Simulation summary

| crystal | symmetry | case | functional | remark | result |
|---|---|---|---|---|---|
| α-Al2O3 | #167 | C(Al)-Si(Al), lowest-energy structure taken separately for each charge | DD-r2SCAN | not checked against measurements | relaxation volume in charge state 0 -3.3 Å³; dE_f/dε for biaxial strain in the (001) plane, tension positive, q = 0 179 meV/%; formation energy change per unit tensile strain under [100] uniaxial stress, defect charge 0 63 meV/% |
| Ta4N5 | I4/m | interstitial H, another low site, H next to 1 N, 1.22 Å from the nearest ideal N site | DFT (r2SCAN) | rough, from a coarse k-mesh | relaxation volume ΔV_rel 2.7 Å³ |
| anatase TiO2 | #141 | Cr(i) defect, minimum-energy geometry along the jump path | hybrid DFT (HSE06) | a rival form or path lies close; not checked against measurements | ΔV_rel (q = +3, E_F = E_V) 11.8 Å³; relaxation volume in charge state +3 with the Fermi level at the conduction band minimum 11.2 Å³ |
| quartz (SiO2) | #154 | C(O)-N(O), lowest-energy structure taken separately for each charge | hybrid DFT (HSE06) | depends on the cell's size; not checked against measurements | relaxation volume in charge state 0 -24.9 Å³ |